DFT results

At the optB88-vdW level, the Fe-Ir-Pt-Ga compound FeIrPtGa in F-43m, no. 216 (lattice parameters set to FeIrNiGa values) shows an electronic DOS in a window of about ±0.2 eV centered on the Fermi energy of 1.020 states/eV per atom, a mean Fermi velocity ⟨vF⟩ of 2.157 10⁵ m/s, a spin polarisation near the Fermi level of -76.93 % and a largest local spin magnetic moment μ_spin of 2.780 μB. At the vdW-DF level, MnNi6Zn in P4/mmm shows an electronic DOS in a window of about ±0.2 eV centered on the Fermi energy of 0.970 states/eV per atom, a spin polarisation near the Fermi level of -18.83 % and a largest local spin magnetic moment μ_spin of 3.083 μB.